Simulation summary

r2SCAN gives the Si$_{\mathrm{In}}$–Zn$_{\mathrm{Ga}}$ complex in CuAu-I ordered GaInAs$_{2}$ (P$\bar{4}$m2, No. 115) (ordered model with indium and gallium on alternate (001) planes (actual alloy mostly disordered), defect charge 0) (remark: such values missed their lab check; one k-point can split like atoms by about 0.3 eV) an initial-state As 3d binding-energy shift from the perfect crystal (one atom 4.3 Å from the defect's centre, the higher in value of 2 sorts there) of 0.43 eV. r2SCAN gives Ta$_{\mathrm{Ga}}$ in ZB GaAs (defect charge of +2) (remark: such values missed their lab check; one k-point can split like atoms by about 0.3 eV) an initial-state As 3d binding-energy shift from the perfect crystal (mean over 4 atoms 2.5 Å from the defect's centre) of 0.54 eV.